According to r²SCAN+U, Bi₃FeO₇ (space group P2₁) (at 300 K) has a 50% quantile of the κL-weighted phonon frequency distribution of 35 cm⁻¹ and a 90% quantile of the κL-weighted phonon frequency distribution of 142 cm⁻¹.

At the r²SCAN+U level, CoFeCrO₄ (space group Imma) (at 300 K) shows a 50% quantile of the κL-weighted phonon frequency distribution of 76 cm⁻¹ and a 90% quantile of the κL-weighted phonon frequency distribution of 217 cm⁻¹.

According to r²SCAN+rVV10, TlErTe2 (space group R-3m) (at 300 K) has a 50% quantile of the κL-weighted phonon frequency distribution of 29 cm⁻¹ and a 90% quantile of the κL-weighted phonon frequency distribution of 104 cm⁻¹.

At the DFT (r2SCAN) level, α-LiAlO2 (space group R-3m) (at 300 K) shows a 50% quantile of the κL-weighted phonon frequency distribution of 212 cm⁻¹ and a 90% quantile of the κL-weighted phonon frequency distribution of 472 cm⁻¹.

At the r²SCAN+U level, NiRhAsO₆ (space group P3̄1c) (at 300 K) shows a 50% quantile of the κL-weighted phonon frequency distribution of 84 cm⁻¹ and a 90% quantile of the κL-weighted phonon frequency distribution of 205 cm⁻¹.

At the r²SCAN+U level, V₂O₃F (space group Imma) (at 600 K) shows a 50% quantile of the κL-weighted phonon frequency distribution of 112 cm⁻¹ and a 90% quantile of the κL-weighted phonon frequency distribution of 329 cm⁻¹.

At the r²SCAN+rVV10 level, MgGa2Te2Se2 (space group P1) (at 600 K) shows a 50% quantile of the κL-weighted phonon frequency distribution of 33 cm⁻¹ and a 90% quantile of the κL-weighted phonon frequency distribution of 75 cm⁻¹.

At the r²SCAN+rVV10 level, NaErCl₄ (space group P2/c) (at 300 K) shows a 50% quantile of the κL-weighted phonon frequency distribution of 26 cm⁻¹ and a 90% quantile of the κL-weighted phonon frequency distribution of 101 cm⁻¹.

According to DFT (r2SCAN), CuZn₂AlSe₄ (space group I4̄2m) (at 600 K) has a 50% quantile of the κL-weighted phonon frequency distribution of 38 cm⁻¹ and a 90% quantile of the κL-weighted phonon frequency distribution of 77 cm⁻¹.

At the r²SCAN+U level, MnSeO₃ (space group P2₁/c) (at 300 K) shows a 50% quantile of the κL-weighted phonon frequency distribution of 32 cm⁻¹ and a 90% quantile of the κL-weighted phonon frequency distribution of 166 cm⁻¹.

According to DFT (r2SCAN), Cu₂Ga₂SeS₃ (space group C2) (at 300 K) has a 50% quantile of the κL-weighted phonon frequency distribution of 36 cm⁻¹ and a 90% quantile of the κL-weighted phonon frequency distribution of 65 cm⁻¹.

According to DFT (r2SCAN), InGa2N3 (space group Cc) (at 600 K) has a 50% quantile of the κL-weighted phonon frequency distribution of 82 cm⁻¹ and a 90% quantile of the κL-weighted phonon frequency distribution of 204 cm⁻¹.

At the r²SCAN+rVV10 level, Ag₃TaSe₃S (space group R3m) (at 300 K) shows a 50% quantile of the κL-weighted phonon frequency distribution of 20 cm⁻¹ and a 90% quantile of the κL-weighted phonon frequency distribution of 45 cm⁻¹.

According to DFT (r2SCAN), phenacite-type Li₂WO₄ (at 300 K) has a 50% quantile of the κL-weighted phonon frequency distribution of 35 cm⁻¹ and a 90% quantile of the κL-weighted phonon frequency distribution of 86 cm⁻¹.

According to DFT (r2SCAN), La2CuInS5 (space group Cmc21) (at 300 K) has a 50% quantile of the κL-weighted phonon frequency distribution of 42 cm⁻¹ and a 90% quantile of the κL-weighted phonon frequency distribution of 108 cm⁻¹.

At the r²SCAN+U level, La₄NiCo₃O₁₂ (space group P1̄) (at 600 K) shows a 50% quantile of the κL-weighted phonon frequency distribution of 64 cm⁻¹ and a 90% quantile of the κL-weighted phonon frequency distribution of 288 cm⁻¹.

At the r²SCAN+U level, CrMoF₆ (space group R3̄) (at 300 K) shows a 50% quantile of the κL-weighted phonon frequency distribution of 65 cm⁻¹ and a 90% quantile of the κL-weighted phonon frequency distribution of 179 cm⁻¹.

At the DFT (r2SCAN) level, BiRuO₄ (space group Pc) (at 600 K) shows a 50% quantile of the κL-weighted phonon frequency distribution of 54 cm⁻¹ and a 90% quantile of the κL-weighted phonon frequency distribution of 307 cm⁻¹.

At the DFT (r2SCAN) level, CaTeO₃ (space group P2₁) (at 300 K) shows a 50% quantile of the κL-weighted phonon frequency distribution of 28 cm⁻¹ and a 90% quantile of the κL-weighted phonon frequency distribution of 94 cm⁻¹.

At the DFT (r2SCAN) level, DyPtSb (space group F4̄3m) (at 300 K) shows a 50% quantile of the κL-weighted phonon frequency distribution of 53 cm⁻¹ and a 90% quantile of the κL-weighted phonon frequency distribution of 132 cm⁻¹.

According to DFT (r2SCAN), TiGeO₄ (space group Cmmm) (at 300 K) has a 50% quantile of the κL-weighted phonon frequency distribution of 133 cm⁻¹ and a 90% quantile of the κL-weighted phonon frequency distribution of 328 cm⁻¹.

At the DFT (r2SCAN) level, Cr3Se3S (space group Cm) (at 600 K) shows a 50% quantile of the κL-weighted phonon frequency distribution of 65 cm⁻¹ and a 90% quantile of the κL-weighted phonon frequency distribution of 130 cm⁻¹.

At the DFT (r2SCAN) level, Yb2Ge2O7 (space group Fd-3m) (at 600 K) shows a 50% quantile of the κL-weighted phonon frequency distribution of 61 cm⁻¹ and a 90% quantile of the κL-weighted phonon frequency distribution of 246 cm⁻¹.

According to r²SCAN+U, SrMnSbO₆ (space group P312) (at 600 K) has a 50% quantile of the κL-weighted phonon frequency distribution of 62 cm⁻¹ and a 90% quantile of the κL-weighted phonon frequency distribution of 158 cm⁻¹.

According to DFT (r2SCAN), SrS2 (space group I4/mcm) (at 300 K) has a 50% quantile of the κL-weighted phonon frequency distribution of 71 cm⁻¹ and a 90% quantile of the κL-weighted phonon frequency distribution of 141 cm⁻¹.

At the r²SCAN+U level, Sr₆FeIr₂O₁₂ (space group C2/m) (at 300 K) shows a 50% quantile of the κL-weighted phonon frequency distribution of 56 cm⁻¹ and a 90% quantile of the κL-weighted phonon frequency distribution of 166 cm⁻¹.

At the DFT (r2SCAN) level, D011 NiAl₃ (at 300 K) shows a 50% quantile of the κL-weighted phonon frequency distribution of 79 cm⁻¹ and a 90% quantile of the κL-weighted phonon frequency distribution of 202 cm⁻¹.

According to DFT (r2SCAN), SrRuVO₆ (space group P3) (at 600 K) has a 50% quantile of the κL-weighted phonon frequency distribution of 61 cm⁻¹ and a 90% quantile of the κL-weighted phonon frequency distribution of 176 cm⁻¹.

At the DFT (r2SCAN) level, Er2OS2 (space group P21/c) (at 600 K) shows a 50% quantile of the κL-weighted phonon frequency distribution of 44 cm⁻¹ and a 90% quantile of the κL-weighted phonon frequency distribution of 137 cm⁻¹.

According to r²SCAN+U, LiFeSi₂O₆ (space group P2₁/c) (at 300 K) has a 50% quantile of the κL-weighted phonon frequency distribution of 85 cm⁻¹ and a 90% quantile of the κL-weighted phonon frequency distribution of 273 cm⁻¹.

At the DFT (r2SCAN) level, wolframite-type GaNbO₄ (at 600 K) shows a 50% quantile of the κL-weighted phonon frequency distribution of 89 cm⁻¹ and a 90% quantile of the κL-weighted phonon frequency distribution of 328 cm⁻¹.

At the DFT (r2SCAN) level, ErMoO4F (space group P21/c) (at 300 K) shows a 50% quantile of the κL-weighted phonon frequency distribution of 44 cm⁻¹ and a 90% quantile of the κL-weighted phonon frequency distribution of 218 cm⁻¹.